HSE06 ΔSCF on r²SCAN geometries predicts that an O atom (neighbours Ga at 1.89 Å (which has 4 O), Ga at 1.91 Å (5 O), Zn at 2.02 Å (4 O); 2.48 Å from the defect) at interstitial H (charge -1; as H on metal; nearest metals Zn at 1.6 Å, Ga at 1.7 Å, Zn at 3.0 Å, Zn at 3.2 Å and Ga at 3.3 Å) in InGaZnO₄ with an amorphous structure (remark: not checked against measurements; a learned potential made the glass; usually not the lowest form at this charge; without the cell's charged background, about 0.2 eV higher per unit of positive charge) has an O 1s core-level binding energy shift relative to the O average in the defect-free film of -0.09 eV.